First-principles data

At the LDA level, VMoC₂ in P4/mmm shows a frequency of the lowest Γ-point optical mode (negative values denote imaginary frequencies) of 198.6 cm-1.
According to HSE06@PBE, a two-dimensional structure of ordered Sn₀.₅Ge₀.₅Se₀.₅Te₀.₅ has a calculated minimum direct energy gap of 1.155 eV.
According to PET-MAD-S 1.6 (machine-learned potential), Ge5Si9 in R3m has an atomic volume of 21.0 Å³/atom.
At the PBE level, NaBiZr₂O₆ in P4mm (remark: doubtful) shows a heat of formation of -2.50 eV per atom.